Computed values

At the SOGGA level, FeOSe (P2<sub>1</sub>/c) shows a volume per atom of 11.5 A^3/atom.
According to DFT (r2SCAN), Al<sub>3</sub>CoTa<sub>2</sub> (R-3m) has a volume per atom of 14.5 A^3/atom.